Crystal	Symmetry	Case	Functional	Remark	Result	experiment
orthorhombic bismuth trisulfide	-	-	HSE06+D3(BJ)	-	calculated smallest valence-to-conduction band gap at the same k-point 1.914 eV	Bi2S3 (Pnma): smallest direct gap = 1.7 eV (electrodeposited film)
TaW2MoN4	Pmm2	-	HISS	-	calculated E_gap 0.00 eV	-
Al5Sb3As2	Cm	+2.25% biaxial strain in the (001) plane	DFT (PBEsol)	without LO-TO splitting	maximum zone-center phonon frequency (no LO-TO splitting) 332 cm⁻¹	-
hexagonal Mg6 S5 Se1	No. 189	-	DFT (PBEsol)	-	CBM effective mass 0.41 m_0	-
LiICl2	P63/mmc	-	DFT (PBEsol)	-	lowest ω_opt(Γ) (< 0 if imaginary) -29.23 cm⁻¹	-
triclinic S8 Sn1 Ti1 W1 Zr1	No. 2	-	r2SCAN+D3(BJ)	-	E_form -1.12 eV atom⁻¹	-
trigonal Co2 Mn1 Sc2 Sn1	No. 164	-	r2SCAN+rVV10	-	E_form -0.31 eV atom⁻¹	-
orthorhombic N1 O2 Sc1 Ti1	No. 24	-	DFT (PBEsol)	-	calculated E_gap 1.33 eV	-